{"compound": "clean Si₀.₅Ge₀.₅(100)-p(2×2) with buckled dimers", "system": "surface Ge atom (bonded to 2 Si and Ge, and to Hf of the adsorbate; 0.2 Å below the adsorbate-free surface's top heavy atom) beside intact adsorbed Hf(NMe2)4, surface coverage 0.82 nm⁻²", "method": "PBEsol ΔSCF on r2SCAN+rVV10 geometries", "remark": "its lab check passed, but had no case like this; one random arrangement of the alloy; a 3p hole stands in for the 3d one; a bond of the surface opens", "core-level Ge 3d5/2 binding energy (from the vacuum level of the adsorbate-free surface, calibrated to one measured line) [eV]": 33.43, "core-level Ge 3d5/2 binding-energy shift (relative to the substrate's own line) [eV]": -0.50}